DFT results

ordered Sn0.5Si0.5C (#187), with the lattice vectors of GeSiC2 / rev-vdW-DF2 (remark: without LO-TO splitting) / highest phonon wavenumber at q = 0 (without LO–TO splitting): 1125 cm-1